Simulation summary

When F on O's site in xenotime YPO4 (I41/amd) is calculated with DD-RSH-CAM, the (1-/1+) level relative to the valence band maximum is 6.35 eV and the (1-/1+) level's depth below the conduction band minimum is 3.69 eV.

When a missing Te atom in CdMg2Te3 (Cc) (site 4a at 0.37 0.09 0.12) is calculated with HSE06 (remark: further charges may be stable), the (0/2+) level relative to the valence band maximum is 1.36 eV, the (0/2+) level's depth below the conduction band minimum is 1.35 eV, the (2-/0) level relative to the valence band maximum is 2.36 eV and the (2-/0) level's depth below the conduction band minimum is 0.35 eV.

When a C substitutional on O in WBaO4-II (site 4e at 0.22 0.73 0.55) is calculated with r²SCAN with HSE06 band edges (remark: further charges may be stable), the (2+/4+) level relative to the valence band maximum is 2.50 eV, the (2+/4+) level's depth below the conduction band minimum is 2.63 eV, the (1+/2+) level relative to the valence band maximum is 2.58 eV, the (1+/2+) level's depth below the conduction band minimum is 2.56 eV, the (0/1+) level relative to the valence band maximum is 3.20 eV and the (0/1+) level's depth below the conduction band minimum is 1.93 eV.

When a defect pair of a Mg substitutional on Si and a Mg substitutional on Si in beta-Si3N4 (P63/m) is calculated with r²SCAN, the (3-/2-) level relative to the valence band maximum is 1.49 eV.

When a Co substitutional on Hf in HfK2H6 (P-62m) is calculated with r²SCAN with HSE06 band edges (remark: further charges may be stable), the (2+/3+) level relative to the valence band maximum is 0.55 eV, the (2+/3+) level's depth below the conduction band minimum is 4.34 eV, the (1+/2+) level relative to the valence band maximum is 0.88 eV, the (1+/2+) level's depth below the conduction band minimum is 4.01 eV, the (0/1+) level relative to the valence band maximum is 2.85 eV and the (0/1+) level's depth below the conduction band minimum is 2.03 eV.

We ran PBE0 on a defect pair of a Nb substitutional on Sn and a Zn substitutional on Sn in rutile SnO2 (P42/mnm) and found that its (0/1+) level relative to the valence band maximum is 0.81 eV and its (1-/0) level relative to the valence band maximum is 1.28 eV.

We ran r²SCAN with HSE06 band edges on a F substitutional on O in cristobalite-type BAsO4 (remark: further charges may be stable) and found that its (1-/1+) level relative to the valence band maximum is 3.94 eV and its (1-/1+) level's depth below the conduction band minimum is 2.92 eV.

When a Ni substitutional on Cu in roterbärite (PdCuBiSe3) is calculated with r²SCAN with HSE06 band edges (remark: further charges may be stable), the (0/1+) level relative to the valence band maximum is 0.65 eV, the (0/1+) level's depth below the conduction band minimum is 0.36 eV, the (1-/0) level relative to the valence band maximum is 0.88 eV and the (1-/0) level's depth below the conduction band minimum is 0.12 eV.